When IrZn2 (space group I4/mmm) is calculated with r2SCAN, the field gradient Vzz (Zn) is -0.50 ×10²¹ V/m², the field gradient's asymmetry (Zn) is 0.00, the quadrupole coupling size (Zn) is 1.46 MHz and the highest NQR line (Zn) is 0.439 MHz.
We ran r²SCAN+rVV10 on Rb2OsCl5F (space group I4mm) and found that its field gradient Vzz (Rb) is -1.49 ×10²¹ V/m², its field gradient's asymmetry (Rb) is 0.79, its quadrupole coupling size (Rb) is 4.83 MHz, its highest NQR line (Rb) is 2.65 MHz, its field gradient Vzz (F) is 12.4 ×10²¹ V/m² and its field gradient's asymmetry (F) is 0.00.
We ran r²SCAN+rVV10 on Li2BaCl4 (space group I-42d) and found that its field gradient Vzz (Li) is -0.087 ×10²¹ V/m², its field gradient's asymmetry (Li) is 0.05, its quadrupole coupling size (Li) is 0.084 MHz, its highest NQR line (Li) is 0.042 MHz, its field gradient Vzz (Ba) is 5.40 ×10²¹ V/m² and its field gradient's asymmetry (Ba) is 0.00.
We ran r2SCAN on CrNi12In3 (space group P4/mmm) and found that its field gradient Vzz (Cr) is 0.22 ×10²¹ V/m², its field gradient's asymmetry (Cr) is 0.00, its quadrupole coupling size (Cr) is 0.783 MHz and its highest NQR line (Cr) is 0.391 MHz.